## (110)-oriented ZnHf5 surface (P4/mmm), 4.4 Å film
PBEsol results
specific surface energy: 1.72 J/m2